DFT results

r2SCAN run on low-density non-crystalline InGaZnO4 (mass density 5.53 g/cm³), In atom (bonded to 5 O and 1 H; to 5 O without the defect; 2.15 Å from the defect) at an O vacancy holding one H (charge -1; as H on metal; the missing O was bonded to 1 In, 1 Ga and 1 Zn; nearest metals Zn at 1.8 Å, In at 2.4 Å, Ga at 2.8 Å, In at 2.9 Å and Zn at 3.0 Å) (remark: not checked against measurements; a learned potential made the glass; metals trap two of the electrons, and in HSE06 such forms are almost never as stable as charge +1; includes a lasting rearrangement of the glass; without the cell's charged background, about 0.2 eV higher per unit of positive charge; with the core hole its sign may differ) finished: In 1s binding energy shift without final-state effects, relative to the In average in the defect-free film = 0.21 eV, initial-state ΔBE(In 1s) vs. the same atom without the defect = 0.15 eV